Simulation summary

compound, space group, system, method, remark, result
β-Ga2O3, C2/m, Li on Ga's site next to S on O's site, HSE06, Li_Ga–S_O(+4) has rearranged away from the named sites, net spin magnetic moment ms at defect charge +4 0 Bohr magnetons
FePtTe4, P2/m, -, r²SCAN+rVV10, -, V/N 24.7 Å³ per atom
Bi3GaS6, Cmc21, "S_Ga defect, under the most favorable growth conditions for the defect", r²SCAN+rVV10 with HSE06 band edges, -, "defect formation energy ΔHD,q (q = +3, EF = EV) -1.83 eV; defect formation energy ΔHD,q (q = +1, EF = EV) 0.10 eV; defect formation energy ΔHD,q (q = 0, EF = EV) 1.37 eV; defect formation energy ΔHD,q (q = -1, EF = EV) 2.28 eV"
chalcopyrite AgAlSe2, I-42d, Se_Al defect, r²SCAN with HSE06 band edges, -, (-2/-3) thermodynamic transition level above the valence band edge 2.19 eV; (-2/-3) thermodynamic transition level below the conduction band edge 0.12 eV
ordered CuIn0.5Al0.5Se2, I-4, "(101) slab, Cu termination above Se, from the bulk band edges", r2SCAN, -, EA 4.49 eV
BaSr2AlO4F, I4/mcm, H_i defect, HSE06, -, (+1/-1) thermodynamic transition level above the valence band edge 4.13 eV; (+1/-1) thermodynamic transition level below the conduction band edge 1.99 eV
BN, -, "V migration by the interstitial mechanism, hexagonal, charge +2, unpaired electrons: 3", RPA+ on HSE06's orbitals, this method missed its lab check, energy barrier for diffusion within the (0 0 1) plane 1.43 eV
Ba4Zr3TiO12, P4/mmm, "(101) surface, ending in half a plane of BaO over ZrO2, BaO and ZrO2, from the bulk band edges", r2SCAN, -, EA 2.39 eV